First-principles data

Q: What does transition-state theory on r2SCAN+rVV10 give for the reaction SiH3* + H* → SiH4(g) (recombinative desorption) at an adatom and the nearest rest atom (N-SiH3 and Al-H) on (2×2) N-adatom reconstruction of AlN(0001) (otherwise H-covered) (1.00 nm² cell) (remark: this method missed its lab check on barriers; the products lie above the transition state)?
A: The log10(k/s⁻¹) at 1100 °C is 1.8, the log10(k/s⁻¹) at 1350 °C is 3.4 and the log10(k/s⁻¹) at 1600 °C is 4.6.